With HSE06 hybrid DFT, we obtain for the point defect Sb_C in orthorhombic C1 N4 Si2 (space group Aea2, orthorhombic) a nearest-neighbor Sb-N distance (charge state -2) of 1.95 Å, a displacement of Sb from the lattice site in charge state -2 of 1.26 Å, a nearest-neighbor Sb-N distance (charge state -3) of 1.94 Å and a displacement of Sb from the lattice site in charge state -3 of 1.02 Å.